{"formula": "GaAs (gallium arsenide)", "case": "vanadium on the Ga site, charge 0, spin 1, about Td symmetry, nucleus: V with 4 As at 2.47 Å, part of the defect and with the most spin", "xc": "HSE06 hybrid DFT", "remark": "transition-metal guests' couplings missed their lab check; the orbital term is left out, and may be large", "isotropic ⁵¹V hyperfine coupling constant [MHz]": -53.6, "⁵¹V anisotropic hyperfine coupling constant b (A_∥ = A_iso + 2b) [MHz]": 0.00}
{"formula": "diamond cubic Si", "sg": "Fd-3m", "case": "Au on Si's site next to interstitial vanadium (V, which isn't a vacancy), charge 0, spin 1, about C3v symmetry, nucleus: V with 9 Si at 2.46 to 2.75 Å and 1 Au at 2.58 Å, part of the defect and with the most spin", "xc": "DD-PBE0 on HSE06 geometries", "remark": "transition-metal guests' couplings missed their lab check; the orbital term is left out, and may be large", "isotropic ⁵¹V hyperfine coupling constant [MHz]": -90.8, "⁵¹V anisotropic hyperfine coupling constant b (A_∥ = A_iso + 2b) [MHz]": -23.9}
{"formula": "4H-silicon carbide", "sg": "No. 186", "case": "defect pair of Cl on the C site and vanadium on the Si site, 4H polytype, charge 0, spin 1, on the quasi-cubic site of C and the quasi-cubic site of Si, about Cs symmetry, nucleus: V with 4 C at 1.98 to 2.46 Å and 1 Cl at 2.35 Å, part of the defect and with the most spin", "xc": "r2SCAN on HSE06 geometries", "remark": "transition-metal guests' couplings missed their lab check; the orbital term is left out, and may be large", "isotropic ⁵¹V hyperfine coupling constant [MHz]": -53.2, "⁵¹V anisotropic hyperfine coupling constant b (A_∥ = A_iso + 2b) [MHz]": 36.9}
{"formula": "antiferrodistortive strontium titanate", "case": "vanadium on the Ti site, charge 0, spin 1/2, about C1 symmetry, nucleus: V with 6 O at 1.75 to 2.02 Å, part of the defect and with the most spin", "xc": "DD-PBE0 on HSE06 geometries", "remark": "transition-metal guests' couplings missed their lab check; some of the distortion may be the host's own; the orbital term is left out, and may be large", "isotropic ⁵¹V hyperfine coupling constant [MHz]": -122, "⁵¹V anisotropic hyperfine coupling constant b (A_∥ = A_iso + 2b) [MHz]": -104}